- Sn₂Be₂As₃P (C2), at 300 K: r2SCAN meta-GGA a-axis κ_ph within one 100 nm crystallite 6.7 W/(m K), κ_L ∥ b (within one 100 nm grain) 7.3 W/(m K), lattice thermal conductivity κ_L of an individual 100 nm crystallite along the c axis 7.5 W/(m K)
- CoBiTeO₆ (P3̄1c), at 600 K: r2SCAN+U a-axis κ_ph within one 100 nm crystallite 3.8 W/(m K), κ_L ∥ b (within one 100 nm grain) 3.8 W/(m K), lattice thermal conductivity κ_L of an individual 100 nm crystallite along the c axis 2.6 W/(m K)
- PtP₂O₆ (Pmna), at 300 K: r2SCAN meta-GGA a-axis κ_ph within one 100 nm crystallite 7.2 W/(m K), κ_L ∥ b (within one 100 nm grain) 15 W/(m K), lattice thermal conductivity κ_L of an individual 100 nm crystallite along the c axis 8.1 W/(m K)
- olivine InLiGeO₄, at 300 K: r2SCAN meta-GGA a-axis κ_ph within one 100 nm crystallite 1.9 W/(m K), κ_L ∥ b (within one 100 nm grain) 2.9 W/(m K), lattice thermal conductivity κ_L of an individual 100 nm crystallite along the c axis 2.4 W/(m K)